Calculated properties

hexagonal ordered Sc5Sb1.5As1.5 (No. 189), 121Sb Mössbauer resonance by r2SCAN => isomer shift against InSb (Sb) 1.81 mm/s, quadrupole coupling (Sb) -3.46 mm/s, field gradient Vzz (Sb) 7.89 ×10²¹ V/m², field gradient's asymmetry (Sb) 0.05
tetragonal Ti2Pd2InSb (No. 122), 121Sb Mössbauer resonance by r2SCAN => isomer shift against InSb (Sb) 2.22 mm/s, quadrupole coupling (Sb) -0.65 mm/s, field gradient Vzz (Sb) 1.48 ×10²¹ V/m², field gradient's asymmetry (Sb) 0.00
monoclinic MnSbPoO6 (No. 9), 121Sb Mössbauer resonance by r2SCAN => isomer shift against InSb (Sb) 7.73 mm/s, quadrupole coupling (Sb) -3.41 mm/s, field gradient Vzz (Sb) 7.78 ×10²¹ V/m², field gradient's asymmetry (Sb) 0.23
chalcopyrite-ordered GaSb0.5As0.5, 121Sb Mössbauer resonance by r2SCAN+rVV10 => isomer shift against InSb (Sb) 0.86 mm/s, quadrupole coupling (Sb) 0.35 mm/s, field gradient Vzz (Sb) -0.80 ×10²¹ V/m², field gradient's asymmetry (Sb) 0.00